MoTaTiSi₆ (space group P2, no. 3) was studied in PBEsol, where its DOS near E_F (about ±0.2 eV) equals 0.326 states/eV per atom.
Within LDA, Co₂SSe (space group P4mm, no. 99) is found to have a DOS near E_F (about ±0.2 eV) of 1.174 states/eV per atom, an average Fermi velocity of 2.194 10⁵ m/s, an electron spin polarization in an energy window around E_F of 6.60 % and a highest spin moment of any atom of 0.069 Bohr magnetons.
NbTi₂HfN₄ (space group P2/m, no. 10) (P = 16 GPa) was studied in PW91, where its DOS near E_F (about ±0.2 eV) equals 0.402 states/eV per atom.
Nb₂ZrCN₂ (space group I4/mmm, no. 139) (ε_biax = +3% in the (110) plane) was studied in revTPSS, where its DOS near E_F (about ±0.2 eV) equals 0.424 states/eV per atom.
Within PBE, Sn₃Hg₃Ni₄ (space group P2/m, no. 10) (ε_biax = +1.5% in the (001) plane) is found to have a DOS near E_F (about ±0.2 eV) of 0.507 states/eV per atom, an elastic strain energy of 2.948 meV atom⁻¹ and an avg. in-plane stress (+ = tension) of 1.802 GPa.
Within PBE, a two-dimensional crystal of Ge₂MoCrTe₆ (remark: doubtful) is found to have a DOS near E_F (about ±0.2 eV) of 0.891 states/eV per atom and an electron spin polarization in an energy window around E_F of 0.69 %.
hcp Y (space group P6₃/mmc, no. 194) (+0.75% uniaxial strain parallel to [11-20]) was studied in r2SCAN+rVV10, where its DOS near E_F (about ±0.2 eV) equals 1.846 states/eV per atom, its average Fermi velocity equals 2.827 10⁵ m/s, its elastic strain energy equals 0.354 meV atom⁻¹ and its uniaxial stress (tension positive) equals 0.424 GPa.
Within LAK, L11 CuNi (space group R-3m, no. 166) (remark: doubtful) is found to have a DOS near E_F (about ±0.2 eV) of 0.730 states/eV per atom and an electron spin polarization in an energy window around E_F of -59.01 %.